Simulation summary

- RbAuS (space group Cmcm, no. 63): r²SCAN+rVV10 shifted to the HSE06 gap direct absorption edge (α = 1 μm⁻¹) 3.42 eV, theoretical absorption threshold measured from the band-gap energy 0.55 eV, direct absorption edge (α = 10 μm⁻¹) 3.79 eV, direct absorption coefficient at 589 nm 0.00 per μm, ideal solar conversion efficiency of a 0.5 micron thick PV cell without phonon-assisted absorption 1.9 %
- EuClF (space group P4/nmm, no. 129): r2SCAN bulk modulus B_0 56 GPa
- YAgHg2F8 (space group I422, no. 97): HSE06 theoretical minimum direct energy gap 2.52 eV, theoretical electronic band gap E_g with SOC included 2.41 eV, theoretical min. direct gap (incl. SOC) 2.42 eV
- La3Ir2B2N3 (space group I4/mmm): r2SCAN La 5d orbital occupancy per atom 1.5, lanthanum 5d band centre (filled states only, Fermi level at zero) -2.99 eV, La 4f orbital occupancy per atom 0.2, lanthanum 4f band centre (filled states only, Fermi level at zero) -2.43 eV, Ir 5d orbital occupancy per atom 7.8, iridium 5d band centre (filled states only, Fermi level at zero) -3.25 eV